Calculated properties

Q: What does HSE06 give for tetragonal CaNiPdSi2 (#119)?
A: The density of states within about 0.2 eV of the Fermi level is 0.445 states/eV per atom, the shear modulus (Hill average) is 47.53 GPa, the Young's modulus (Hill average) is 125.0 GPa, the elastic constant C11 is 172.7 GPa, the elastic constant C12 is 60.10 GPa and the elastic constant C13 is 93.58 GPa.

Task: estimate the r2SCAN result for antiperovskite La3InO (Pm-3m) (at 1.5 GPa).
Answer: density of states within about 0.2 eV of the Fermi level 0.575 states/eV per atom

Q: What does SCAN+rVV10 give for tetragonal CsKTl2Pb2 (#99) (remark: doubtful)?
A: The density of states within about 0.2 eV of the Fermi level is 0.315 states/eV per atom.

Q: What does PBEsol give for HfGe (Cmcm)?
A: The density of states within about 0.2 eV of the Fermi level is 0.313 states/eV per atom, the Drude plasma energy (mean over directions) is 3.717 eV and the resistivity times mean free path, ρλ (mean over directions) is 21.54 10⁻¹⁶ Ω m².

Q: What does PBEsol give for BeAg2SnTe4 (I-42m)?
A: The density of states within about 0.2 eV of the Fermi level is 0.207 states/eV per atom, the shear modulus (Hill average) is 15.88 GPa, the Young's modulus (Hill average) is 42.98 GPa, the elastic constant C11 is 60.32 GPa, the elastic constant C12 is 41.99 GPa and the elastic constant C13 is 42.18 GPa.

Task: estimate the r2SCAN result for LaRu2BGe2 (P4/mmm) (remark: doubtful: the average over energy may be far from the value at the Fermi level itself, and can even change the other way).
Answer: density of states within about 0.2 eV of the Fermi level 0.457 states/eV per atom

Q: What does r2SCAN+rVV10 give for tetragonal Ta2W2Cu (#139)?
A: The density of states within about 0.2 eV of the Fermi level is 0.598 states/eV per atom.

Task: estimate the AM05 result for cubic ZrNbVW (#216) (lattice parameters set to TiNbVW values).
Answer: density of states within about 0.2 eV of the Fermi level 1.361 states/eV per atom and mean Fermi velocity 4.568 10⁵ m/s